Within r²SCAN with a full core hole, an O atom (of a hydroxyl; neighbours Zn at 2.02 Å (which has 4 O), In at 2.19 Å (6 O), In at 2.35 Å (6 O); H at 0.990 Å; 0.99 Å from the defect) at interstitial H (charge +1; as a hydroxyl; nearest metals Zn at 2.3 Å, In at 2.6 Å, In at 2.6 Å, In at 2.6 Å and In at 3.0 Å) in amorphous 3:1:1 indium-gallium-zinc oxide (remark: such values missed their lab check; a learned potential made the glass; the structure isn't a minimum in HSE06; includes a lasting rearrangement of the glass) is found to have a change in oxygen K-edge X-ray absorption onset energy from that of the same atom without the defect of 2.07 eV and a centre-of-gravity shift of the O K-edge absorption spectrum with respect to the same atom in the defect-free cell of 1.13 eV.

An O atom (neighbours Zn at 1.89 Å (which has 3 O), Zn at 1.96 Å (4 O), Zn at 2.00 Å (4 O), Zn at 2.05 Å (4 O); 3.11 Å from the defect) at an O vacancy (charge 0; the missing O was bonded to 2 In and 2 Zn; nearest metals In at 1.5 Å, Zn at 1.9 Å, Zn at 2.4 Å, In at 2.5 Å and Zn at 2.9 Å) in a-In-Zn-O (cation ratio In:Zn = 1:2) was studied in LAK with a full core hole on r²SCAN geometries (remark: such values missed their lab check; a learned potential made the glass; includes a lasting rearrangement of the glass), where its change in oxygen K-edge X-ray absorption onset energy from that of the same atom without the defect equals -0.36 eV and its centre-of-gravity shift of the O K-edge absorption spectrum with respect to the same atom in the defect-free cell equals 0.01 eV.

Within r²SCAN with a full core hole, an O atom (neighbours Ga at 1.91 Å (which has 4 O), In at 2.12 Å (5 O), In at 2.21 Å (5 O), In at 2.31 Å (6 O); 2.32 Å from the defect) at an O vacancy (charge 0; the missing O was bonded to 4 In; nearest metals In at 1.7 Å, In at 1.9 Å, In at 2.3 Å, In at 2.4 Å and Ga at 3.5 Å) in amorphous In-Ga oxide (In:Ga = 2:1) (remark: such values missed their lab check; a learned potential made the glass; it may ionize in a larger cell) is found to have a change in oxygen K-edge X-ray absorption onset energy from that of the same atom without the defect of -0.81 eV and a centre-of-gravity shift of the O K-edge absorption spectrum with respect to the same atom in the defect-free cell of -0.17 eV.

Within r²SCAN with a full core hole, an O atom (neighbours Ga at 1.81 Å (which has 4 O), Ga at 1.86 Å (3 O), In at 2.14 Å (6 O); 3.06 Å from the defect) at an O vacancy (charge 0; the missing O was bonded to 1 Ga and 2 Zn; nearest metals Ga at 1.4 Å, Zn at 1.8 Å, Ga at 2.9 Å, Zn at 3.1 Å and Ga at 3.8 Å) in low-density amorphous structure of InGaZnO4 at 5.53 grams per cubic centimetre (remark: such values missed their lab check; a learned potential made the glass) is found to have a change in oxygen K-edge X-ray absorption onset energy from that of the same atom without the defect of -0.25 eV and a centre-of-gravity shift of the O K-edge absorption spectrum with respect to the same atom in the defect-free cell of 0.03 eV.

An O atom (neighbours Ga at 1.86 Å (which has 4 O), Ga at 1.87 Å (4 O), Zn at 1.98 Å (4 O); 2.4 Å from the defect) at an O vacancy (charge +2; the missing O was bonded to 2 Ga and 1 Zn; nearest metals Zn at 1.7 Å, Ga at 2.2 Å, Ga at 2.6 Å, Ga at 3.1 Å and Zn at 3.1 Å) in a-Ga-Zn-O (cation ratio Ga:Zn = 2:1) was studied in r²SCAN with half a core hole (remark: such values missed their lab check; a learned potential made the glass; includes a lasting rearrangement of the glass), where its change in oxygen K-edge X-ray absorption onset energy from that of the same atom without the defect equals 0.24 eV and its centre-of-gravity shift of the O K-edge absorption spectrum with respect to the same atom in the defect-free cell equals -0.38 eV.

An O atom (neighbours Ga at 1.87 Å (which has 4 O), Ga at 1.91 Å (4 O), Ga at 1.92 Å (3 O); 3.22 Å from the defect) at an O vacancy (charge 0; the missing O was bonded to 3 Ga; nearest metals Ga at 1.4 Å, Ga at 1.7 Å, Ga at 2.5 Å, Ga at 3.3 Å and Ga at 3.4 Å) in a-Ga2O3 was studied in r²SCAN with a full core hole (remark: such values missed their lab check; a learned potential made the glass), where its change in oxygen K-edge X-ray absorption onset energy from that of the same atom without the defect equals -0.59 eV and its centre-of-gravity shift of the O K-edge absorption spectrum with respect to the same atom in the defect-free cell equals 0.02 eV.

Within r²SCAN with half a core hole, a hydroxyl's O at interstitial H (charge +1) in amorphous 1:3:6 indium-gallium-zinc oxide (remark: such values missed their lab check; a learned potential made the glass; some sites aren't minima in HSE06; some sites include a lasting rearrangement of the glass) is found to have an E_onset(defect) − E_onset(defect-free) for the O K edge of the same atom, averaged over 31 sites of 2.04 eV, an edge-onset shift ΔE in the O K-edge absorption spectrum versus the same atom in the defect-free host, lowest of 31 sites of 1.04 eV, a displacement of the oxygen K-edge absorption threshold energy from the same atom's defect-free value, maximum over 31 sites of 2.58 eV, a variability (1 SD) of the O K-edge absorption threshold shift across 31 sites of 0.40 eV, an O K-edge XAS onset shift vs. the same atom without the defect (mean of the 7 sites with 1 Ga and 1 Zn nearest neighbors) of 1.98 eV and an O K-edge XAS onset shift vs. the same atom without the defect (mean of the 3 sites with 1 Ga and 2 Zn nearest neighbors) of 2.13 eV.

An O atom (of a hydroxyl; neighbours In at 2.20 Å (which has 6 O), In at 2.22 Å (6 O); H at 0.974 Å; 0.97 Å from the defect) at interstitial H (charge +1; as a hydroxyl; nearest metals Ga at 2.6 Å, In at 2.7 Å, In at 2.7 Å, Zn at 3.2 Å and Ga at 3.2 Å) in amorphous 2:3:1 indium-gallium-zinc oxide was studied in r²SCAN with half a core hole (remark: such values missed their lab check; a learned potential made the glass; includes a lasting rearrangement of the glass), where its change in oxygen K-edge X-ray absorption onset energy from that of the same atom without the defect equals 1.61 eV and its centre-of-gravity shift of the O K-edge absorption spectrum with respect to the same atom in the defect-free cell equals 1.22 eV.

An O atom (neighbours In at 2.08 Å (which has 5 O), In at 2.10 Å (4 O), In at 2.27 Å (4 O), In at 2.30 Å (5 O); 2.69 Å from the defect) at an O vacancy (charge 0; the missing O was bonded to 3 In and 1 Zn; nearest metals Zn at 1.5 Å, In at 2.1 Å, In at 2.1 Å, In at 2.6 Å and In at 3.5 Å) in amorphous 2:1:1 indium-gallium-zinc oxide was studied in LAK with a full core hole on r²SCAN geometries (remark: such values missed their lab check; a learned potential made the glass; it may ionize in a larger cell), where its change in oxygen K-edge X-ray absorption onset energy from that of the same atom without the defect equals -0.23 eV and its centre-of-gravity shift of the O K-edge absorption spectrum with respect to the same atom in the defect-free cell equals -0.13 eV.

A hydroxyl's O at interstitial H (charge +1) in amorphous 2:1:3 indium-gallium-zinc oxide was studied in r²SCAN with a full core hole (remark: such values missed their lab check; a learned potential made the glass; some sites include a lasting rearrangement of the glass), where its E_onset(defect) − E_onset(defect-free) for the O K edge of the same atom, averaged over 29 sites equals 1.77 eV, its edge-onset shift ΔE in the O K-edge absorption spectrum versus the same atom in the defect-free host, lowest of 29 sites equals 1.03 eV, its displacement of the oxygen K-edge absorption threshold energy from the same atom's defect-free value, maximum over 29 sites equals 2.54 eV, its variability (1 SD) of the O K-edge absorption threshold shift across 29 sites equals 0.32 eV, its O K-edge XAS onset shift vs. the same atom without the defect (mean of the 8 sites with 2 In and 1 Zn nearest neighbors) equals 1.74 eV and its site-matched ΔE0 of the O K edge onset relative to the pristine host, averaged over 3 sites bonded to 3 In equals 2.07 eV.

An O atom (neighbours Ga at 1.77 Å (which has 4 O), In at 2.13 Å (4 O), In at 2.14 Å (6 O); 2.95 Å from the defect) at an O vacancy (charge 0; the missing O was bonded to 3 Ga; nearest metals Ga at 1.5 Å, In at 2.2 Å, Ga at 2.8 Å, Ga at 2.9 Å and Ga at 3.4 Å) in a-In-Ga-O (cation ratio In:Ga = 1:2) was studied in r²SCAN with half a core hole (remark: such values missed their lab check; a learned potential made the glass), where its change in oxygen K-edge X-ray absorption onset energy from that of the same atom without the defect equals -0.31 eV and its centre-of-gravity shift of the O K-edge absorption spectrum with respect to the same atom in the defect-free cell equals 0.09 eV.

An O atom (neighbours Ga at 1.88 Å (which has 4 O), Zn at 1.93 Å (4 O), Zn at 2.09 Å (4 O), Zn at 2.10 Å (4 O); 1.54 Å from the defect) at an O vacancy (charge +2; the missing O was bonded to 1 Ga and 3 Zn; nearest metals Zn at 1.8 Å, Zn at 2.1 Å, Zn at 2.3 Å, Ga at 2.5 Å and Zn at 3.2 Å) in amorphous Ga-Zn oxide (Ga:Zn = 1:5) was studied in LAK with a full core hole on r²SCAN geometries (remark: such values missed their lab check; a learned potential made the glass), where its change in oxygen K-edge X-ray absorption onset energy from that of the same atom without the defect equals 0.20 eV and its centre-of-gravity shift of the O K-edge absorption spectrum with respect to the same atom in the defect-free cell equals -0.02 eV.

Within LAK with a full core hole on r²SCAN geometries, the O atom (of those within 4 Å) whose 1s level changes most at an O vacancy (charge +2) in amorphous 1:2:1 indium-gallium-zinc oxide (remark: such values missed their lab check; a learned potential made the glass; some sites aren't minima in HSE06; some sites include a lasting rearrangement of the glass) is found to have an O K-edge XAS onset shift vs. the same atom without the defect (mean of the 6 sites with 2 Ga and 1 Zn nearest neighbors) of -0.25 eV, an O K-edge XAS onset shift vs. the same atom without the defect (mean of the 3 sites with 2 Ga and 2 Zn nearest neighbors) of -0.24 eV, a site-matched ΔE0 of the O K edge onset relative to the pristine host, averaged over 3 sites bonded to 3 Ga of -0.10 eV, an O K-edge XAS onset shift vs. the same atom without the defect (mean of the 3 sites with 2 In and 1 Ga nearest neighbors) of -0.44 eV, an O K-edge XAS onset shift vs. the same atom without the defect (mean of the 3 sites with 1 In and 2 Ga nearest neighbors) of -0.22 eV and an edge-onset shift of the O K-edge X-ray absorption, same atom with versus without the defect, mean over 4 sites bonded to 1 In, 2 Ga and 1 Zn of -0.15 eV.

An O atom (neighbours Ga at 1.78 Å (which has 4 O), Zn at 1.95 Å (5 O), Zn at 1.97 Å (4 O); 3.54 Å from the defect) at an O vacancy (charge 0; the missing O was bonded to 3 Ga and 1 Zn; nearest metals Ga at 1.6 Å, Ga at 1.8 Å, Ga at 2.1 Å, Zn at 2.7 Å and Ga at 3.5 Å) in a-Ga-Zn-O (cation ratio Ga:Zn = 5:1) was studied in LAK with a full core hole on r²SCAN geometries (remark: such values missed their lab check; a learned potential made the glass), where its change in oxygen K-edge X-ray absorption onset energy from that of the same atom without the defect equals -0.06 eV and its centre-of-gravity shift of the O K-edge absorption spectrum with respect to the same atom in the defect-free cell equals 0.02 eV.

An O atom (neighbours Ga at 1.86 Å (which has 4 O), Ga at 1.86 Å (5 O), Zn at 2.21 Å (4 O), Zn at 2.27 Å (5 O); 2.61 Å from the defect) at an O vacancy (charge +2; the missing O was bonded to 2 Ga and 1 Zn; nearest metals Zn at 1.5 Å, Ga at 2.1 Å, Ga at 2.9 Å, Zn at 3.1 Å and Ga at 3.3 Å) in amorphous Ga-Zn oxide (Ga:Zn = 1:1) was studied in LAK with a full core hole on r²SCAN geometries (remark: such values missed their lab check; a learned potential made the glass; includes a lasting rearrangement of the glass), where its change in oxygen K-edge X-ray absorption onset energy from that of the same atom without the defect equals -0.37 eV and its centre-of-gravity shift of the O K-edge absorption spectrum with respect to the same atom in the defect-free cell equals -0.31 eV.

Within LAK with a full core hole on r²SCAN geometries, an O atom (neighbours Ga at 1.93 Å (which has 4 O), Ga at 1.93 Å (4 O), Zn at 1.99 Å (4 O), Zn at 2.16 Å (4 O); 1.76 Å from the defect) at an O vacancy (charge +2; the missing O was bonded to 1 In, 1 Ga and 2 Zn; nearest metals Ga at 2.0 Å, Zn at 2.1 Å, Zn at 2.5 Å, In at 2.7 Å and Ga at 3.5 Å) in amorphous 1:3:2 indium-gallium-zinc oxide (remark: such values missed their lab check; a learned potential made the glass; includes a lasting rearrangement of the glass) is found to have a change in oxygen K-edge X-ray absorption onset energy from that of the same atom without the defect of 0.39 eV and a centre-of-gravity shift of the O K-edge absorption spectrum with respect to the same atom in the defect-free cell of -0.14 eV.

Within r²SCAN with a full core hole, an O atom (neighbours Ga at 1.87 Å (which has 4 O), Ga at 1.95 Å (4 O), Zn at 2.07 Å (4 O), Zn at 2.16 Å (4 O); 2.89 Å from the defect) at an O vacancy (charge +2; the missing O was bonded to 3 Zn; nearest metals Zn at 2.1 Å, Zn at 2.7 Å, Zn at 2.7 Å, Ga at 3.2 Å and Zn at 3.3 Å) in a-Ga-Zn-O (cation ratio Ga:Zn = 1:2) (remark: such values missed their lab check; a learned potential made the glass; includes a lasting rearrangement of the glass) is found to have a change in oxygen K-edge X-ray absorption onset energy from that of the same atom without the defect of -0.15 eV and a centre-of-gravity shift of the O K-edge absorption spectrum with respect to the same atom in the defect-free cell of -0.06 eV.

An O atom (neighbours Ga at 1.81 Å (which has 4 O), Zn at 1.92 Å (4 O), Zn at 1.97 Å (4 O); 2.63 Å from the defect) at an O vacancy (charge +2; the missing O was bonded to 2 Ga and 2 Zn; nearest metals Ga at 2.0 Å, Zn at 2.4 Å, Ga at 2.8 Å, Zn at 2.9 Å and Zn at 3.3 Å) in amorphous In-Ga-Zn oxide (In:Ga:Zn = 1:4:1) was studied in r²SCAN with half a core hole (remark: such values missed their lab check; a learned potential made the glass), where its change in oxygen K-edge X-ray absorption onset energy from that of the same atom without the defect equals -0.12 eV and its centre-of-gravity shift of the O K-edge absorption spectrum with respect to the same atom in the defect-free cell equals -0.18 eV.

Within LAK with a full core hole on r²SCAN geometries, an O atom (neighbours In at 2.07 Å (which has 5 O), In at 2.07 Å (6 O), In at 2.26 Å (6 O), In at 2.48 Å (6 O); 2.74 Å from the defect) at an O vacancy (charge +2; the missing O was bonded to 1 In and 2 Zn; nearest metals In at 2.2 Å, Zn at 2.3 Å, Zn at 2.5 Å, In at 3.2 Å and In at 3.7 Å) in a-In-Zn-O (cation ratio In:Zn = 5:1) (remark: such values missed their lab check; a learned potential made the glass) is found to have a change in oxygen K-edge X-ray absorption onset energy from that of the same atom without the defect of -0.75 eV and a centre-of-gravity shift of the O K-edge absorption spectrum with respect to the same atom in the defect-free cell of -0.11 eV.

An O atom (neighbours Zn at 1.89 Å (which has 3 O), Zn at 2.06 Å (4 O), Zn at 2.06 Å (4 O), In at 2.25 Å (5 O); 1.57 Å from the defect) at an O vacancy (charge +2; the missing O was bonded to 1 In and 3 Zn; nearest metals Zn at 2.1 Å, Zn at 2.1 Å, In at 2.5 Å, Zn at 2.8 Å and In at 3.3 Å) in amorphous In-Zn oxide (In:Zn = 1:3) was studied in LAK with a full core hole on r²SCAN geometries (remark: such values missed their lab check; a learned potential made the glass), where its change in oxygen K-edge X-ray absorption onset energy from that of the same atom without the defect equals 0.20 eV and its centre-of-gravity shift of the O K-edge absorption spectrum with respect to the same atom in the defect-free cell equals 0.14 eV.

An O atom (of a hydroxyl; neighbours Ga at 2.10 Å (which has 6 O), In at 2.13 Å (6 O), In at 2.33 Å (5 O); H at 0.980 Å; 0.98 Å from the defect) at interstitial H (charge +1; as a hydroxyl; nearest metals Ga at 2.3 Å, In at 2.4 Å, Ga at 2.5 Å, In at 2.7 Å and Ga at 2.8 Å) in a-In-Ga-O (cation ratio In:Ga = 1:5) was studied in r²SCAN with a full core hole (remark: such values missed their lab check; a learned potential made the glass), where its change in oxygen K-edge X-ray absorption onset energy from that of the same atom without the defect equals 2.20 eV and its centre-of-gravity shift of the O K-edge absorption spectrum with respect to the same atom in the defect-free cell equals 0.85 eV.

An O atom (of a hydroxyl; neighbours Zn at 2.02 Å (which has 4 O), Ga at 2.03 Å (5 O), In at 2.30 Å (6 O); H at 0.971 Å; 0.97 Å from the defect) at interstitial H (charge +1; as a hydroxyl; nearest metals Ga at 2.4 Å, In at 2.5 Å, Ga at 2.5 Å, Zn at 2.6 Å and Ga at 2.9 Å) in amorphous 2:2:1 indium-gallium-zinc oxide was studied in r²SCAN with a full core hole (remark: such values missed their lab check; a learned potential made the glass), where its change in oxygen K-edge X-ray absorption onset energy from that of the same atom without the defect equals 1.37 eV and its centre-of-gravity shift of the O K-edge absorption spectrum with respect to the same atom in the defect-free cell equals 0.80 eV.

An O atom (neighbours Zn at 1.89 Å (which has 4 O), Zn at 1.96 Å (4 O), In at 2.14 Å (5 O); 2.31 Å from the defect) at an O vacancy (charge +2; the missing O was bonded to 2 In and 2 Zn; nearest metals Zn at 2.3 Å, In at 2.3 Å, In at 2.3 Å, Zn at 2.8 Å and Zn at 3.2 Å) in amorphous 1:1:2 indium-gallium-zinc oxide was studied in LAK with a full core hole on r²SCAN geometries (remark: such values missed their lab check; a learned potential made the glass), where its change in oxygen K-edge X-ray absorption onset energy from that of the same atom without the defect equals -0.36 eV and its centre-of-gravity shift of the O K-edge absorption spectrum with respect to the same atom in the defect-free cell equals -0.02 eV.

An O atom (of a hydroxyl; neighbours In at 2.07 Å (which has 6 O), In at 2.17 Å (5 O); H at 0.979 Å; 0.98 Å from the defect) at interstitial H (charge +1; as a hydroxyl; nearest metals In at 2.5 Å, In at 2.5 Å, In at 2.7 Å, Zn at 3.0 Å and In at 3.3 Å) in amorphous 2:1:2 indium-gallium-zinc oxide was studied in r²SCAN with half a core hole (remark: such values missed their lab check; a learned potential made the glass), where its change in oxygen K-edge X-ray absorption onset energy from that of the same atom without the defect equals 1.97 eV and its centre-of-gravity shift of the O K-edge absorption spectrum with respect to the same atom in the defect-free cell equals 1.46 eV.